First-principles data

[DFT (PBEsol)] hexagonal InPtTi (space group P-62m): density of states within about 0.4 eV of the Fermi level = 0.662 states/eV per atom, spin polarisation near the Fermi level = 7.93 %, highest zone-centre vibration of the computed cell = 236.3 cm⁻¹, largest spin moment on one atom = 0.270 μB
[optB88-vdW] tetragonal ordered Hf0.5Ti2.5NbN4 (space group I4/mmm): density of states within about 0.4 eV of the Fermi level = 0.442 states/eV per atom
[r2SCAN meta-GGA] rhombohedral Cu3Pt3Co2 (space group R3m), Ga substitutional on Co (Ga_Co) (next to 6 Co and 6 Cu), 25% Ga doping: density of states within about 0.4 eV of the Fermi level = 0.694 states/eV per atom, spin polarisation near the Fermi level = -25.73 %, net spin moment of the cell = 6.518 μB, largest spin moment on one atom = 2.122 μB
[r2SCAN+D3(BJ)] trigonal Zn2Ag2Sr3P4 (space group P-3m1), Te substitutional on P (Te_P) (3-fold site), 1 out of 12: density of states within about 0.4 eV of the Fermi level = 0.212 states/eV per atom
[HSE12s] tetragonal NiPt3Ca2Si4 (space group P-4m2), neutral vacant Pt site (Va_Pt) (4-fold site), supercell of 30 atoms: density of states within about 0.4 eV of the Fermi level = 0.367 states/eV per atom
[r2SCAN meta-GGA] D019 Ir3W, Sn substitutional on W (Sn_W), 1 out of 6: density of states within about 0.4 eV of the Fermi level = 0.465 states/eV per atom
[DFT-LDA] orthorhombic Zn2Ag9Sr3 (space group Immm), Ca substitutional on Sr (Ca_Sr) (16-fold site), 16.7% Ca doping: density of states within about 0.4 eV of the Fermi level = 0.379 states/eV per atom
[r2SCAN+SOC] orthorhombic Mo3NbTa4 (space group Pmmm), neutral Nb-on-Ta antisite defect (Nb_Ta) (next to 6 Mo, 2 Nb and 6 Ta), supercell of 32 atoms: density of states within about 0.4 eV of the Fermi level = 0.906 states/eV per atom
[DFT-LDA] orthorhombic ordered Ta1.5Nb0.5Ru (space group Amm2) (remark: doubtful: the average over energy may be far from the value at the Fermi level itself, and can even change the other way): density of states within about 0.4 eV of the Fermi level = 0.794 states/eV per atom
[HISS+SOC] orthorhombic Sc3Te (space group Cmcm): density of states within about 0.4 eV of the Fermi level = 0.768 states/eV per atom
[DFT (PBEsol)] triclinic AuAs2F12 (space group P-1): density of states within about 0.4 eV of the Fermi level = 0.180 states/eV per atom
[r2SCAN meta-GGA] monoclinic Ni4Mg3P4 (space group C2/m), Co substitutional on Ni (Co_Ni), 1 out of 12: density of states within about 0.4 eV of the Fermi level = 0.403 states/eV per atom
[r2SCAN meta-GGA] monoclinic Ga2AlIr3Sr3Ba3 (space group Cm): density of states within about 0.4 eV of the Fermi level = 0.778 states/eV per atom, shear modulus (Hill average) = 7.70 GPa, Young's modulus (Hill average) = 20.96 GPa, highest zone-centre vibration of the computed cell = 316.6 cm⁻¹, energy of mixing from BaSrIrGa and BaSrIrAl in the R3m structure = -2.570 meV/atom, Poisson's ratio (Hill average) = 0.362
[HSE06 hybrid DFT] Cu3AgIn4Te8 (space group R3m): density of states within about 0.4 eV of the Fermi level = 0.057 states/eV per atom
[r2SCAN meta-GGA] cubic PtIrGe (space group F-43m), Cu substitutional on Pt (Cu_Pt), 1 out of 8: density of states within about 0.4 eV of the Fermi level = 0.318 states/eV per atom
[DFT (PBEsol)] tetragonal MgCa4 (space group I4/m), neutral vacant Mg site (Va_Mg), supercell of 25 atoms: density of states within about 0.4 eV of the Fermi level = 1.212 states/eV per atom